In3P2As in No. 119 | MACE-MPA-0 (machine-learned potential) (remark: without LO-TO splitting) | top zone-centre optical mode: 313 1/cm
PbMg4SeTe4 in No. 139, under 6 GPa | HISS+SOC | V/N: 24.3 Å3/atom
BeHgS2 in P-4m2, -0.75% uniaxial strain along [001] | r2SCAN | mean lateral strain ε_lat: 0.305 %
In2Al3P5 in No. 119, under 3 GPa | HISS | calculated lowest direct band-gap energy E_dir: 2.354 eV